Computed values

Calculations on tetragonal Mg₆ZnO₇ (No. 139) (biaxially strained by +1.6% in the (110) plane) with rigid-ion Morse (force field) yield an atomic volume of 9.7 A^3/atom.